Computed values

With r2SCAN+D3(BJ), we obtain for orthorhombic carbon dioxide (Pbcn, no. 60) a mh* (harmonic average over directions) of 3.137 mₑ.
Calculations on tetragonal K2GeBr6 (I4/m, no. 87) with PBEsol (remark: doubtful) yield a mh* (harmonic average over directions) of 1.316 mₑ.
With r2SCAN+D4, we obtain for triclinic C13H12N2O2 (P-1, no. 2) (+2.4% biaxial strain in the (001) plane, other dimensions held) a mh* (harmonic average over directions) of 4.828 mₑ, an elastic strain energy of 0.541 meV per atom and an average in-plane stress (tensile positive) of 0.347 GPa.
Calculations on KFeSe2 (C2/c) (-0.75% biaxial strain in the (001) plane) with PBEsol (remark: doubtful: the gap is so narrow that the bands may be inverted) yield a mh* (harmonic average over directions) of 0.936 mₑ.
Calculations on Ag2Al2S3Te (C2) (-0.8% uniaxial strain along [001]) with r2SCAN (remark: doubtful) yield a mh* (harmonic average over directions) of 1.378 mₑ.
With r2SCAN+D3(BJ)-ATM, we obtain for C10H6S2 (P-1) (remark: doubtful) a mh* (harmonic average over directions) of 2.920 mₑ.
Calculations on C7H6As2 (P21) with rVV10 (remark: doubtful) yield a mh* (harmonic average over directions) of 5.955 mₑ.
Calculations on Ba3Zr2O7 (Immm) (on the lattice of Ba3Ti2O7) with r2SCAN (remark: doubtful) yield a mh* (harmonic average over directions) of 1.522 mₑ.
With TASK, we obtain for tetragonal Ba2Ag2ZnO2Te2 (I4/mmm, no. 139) a mh* (harmonic average over directions) of 0.422 mₑ.
With r2SCAN+D4, we obtain for monoclinic C7H7NO2S4 (P21/c, no. 14) (at 1 GPa) (remark: doubtful) a mh* (harmonic average over directions) of 4.621 mₑ.
With PBEsol, we obtain for monoclinic ditantalum pentoxide (C2/m, no. 12) (+0.8% uniaxial strain along [001]) a mh* (harmonic average over directions) of 1.256 mₑ, an elastic strain energy of -0.026 meV per atom and a longitudinal stress in uniaxial tension (+) or compression (−) of 0.079 GPa.
Calculations on tetragonal antimonyl bromide (P4/nmm, no. 129) (+3% biaxial strain in the (001) plane) with vdW-DF-cx (remark: doubtful: it relaxed to a cell whose proportions differ from the given one's by over 8%) yield a mh* (harmonic average over directions) of 0.857 mₑ, an elastic strain energy of 15.63 meV per atom and an average in-plane stress (tensile positive) of 4.069 GPa.
Calculations on HfZrGe2O8 (P-42m) with TASK (remark: doubtful) yield a mh* (harmonic average over directions) of 1.662 mₑ.
Calculations on Mg2Zn3O5 (Imm2) (-4.5% biaxial strain in the (001) plane, other dimensions held) with r2SCAN (remark: doubtful) yield a mh* (harmonic average over directions) of 0.971 mₑ.
Calculations on alpha-diboron trioxide (+3% uniaxial strain along [0001]) with r2SCAN (remark: doubtful) yield a mh* (harmonic average over directions) of 3.626 mₑ.
Calculations on orthorhombic Cd3STe2 (Imm2, no. 44) (on the lattice of Hg3STe2) with EV93 yield a mh* (harmonic average over directions) of 0.282 mₑ.
Calculations on hexagonal Gd2O3 (P-3m1) with r2SCAN yield a mh* (harmonic average over directions) of 1.022 mₑ and a maximum spin magnetic moment on a single atom of 6.750 Bohr magnetons.
Calculations on rhombohedral NaLaAg2Cl6 (R3, no. 146) (at 6 GPa) with r2SCAN+rVV10 (remark: doubtful) yield a mh* (harmonic average over directions) of 1.426 mₑ.
With r2SCAN+D3(BJ), we obtain for CBrAs (R3m) a mh* (harmonic average over directions) of 1.071 mₑ.
With LDA, we obtain for Ruddlesden-Popper Sr2TiO4 (I4/mmm) (+0.5% biaxial strain in the (001) plane) a mh* (harmonic average over directions) of 1.476 mₑ.
Calculations on monoclinic C4H3BrN2 (P21/c, no. 14) (at 2 GPa) with r2SCAN+D4 yield a mh* (harmonic average over directions) of 1.528 mₑ.
Calculations on orthorhombic Ca2Zr2S3O3 (Fmm2, no. 42) with GAM (remark: doubtful) yield a mh* (harmonic average over directions) of 0.830 mₑ.
With SOGGA, we obtain for triclinic C16H12N8S2 (P-1, no. 2) (remark: doubtful) a mh* (harmonic average over directions) of 3.956 mₑ.
Calculations on RbMgAgTe2 (I-4m2) with TM (remark: doubtful) yield a mh* (harmonic average over directions) of 0.960 mₑ.